compound  space group  system  functional  result
tetragonal HfRh₄Zn₂Sn  P4/mmm  119Sn Mössbauer effect  r²SCAN  Sn Mössbauer isomer shift with respect to CaSnO₃ or SnO₂ 1.26 mm/s; quadrupole splitting ΔEQ of Sn 0.18 mm/s; electric field gradient (EFG) Vzz at tin nuclei -2.22 ×10²¹ V/m²; (Vxx − Vyy)/Vzz at the Sn site 0.00
tetragonal Ti₄Ru₅Al  P4/mmm  -  r²SCAN  plasma energy ħω_p 4.19 eV; RMS Fermi velocity 6.65 ×10⁵ m/s; ρλ 20.3 ×10⁻¹⁶ Ω m²; min. plasma freq. 3.00 eV; ħω_p (max) 4.67 eV; ρλ along the most favorable axis 16.8 ×10⁻¹⁶ Ω m²
Na6AmO6  R-3  -  HSE  computed minimum direct band gap 2.41 eV
LaMg2Pt4Al  R-3m  -  r²SCAN  mean La Bader volume 21.8 Å3; mean Mg Bader volume 5.4 Å3; mean Pt Bader volume 27.2 Å3; mean Al Bader volume 5.2 Å3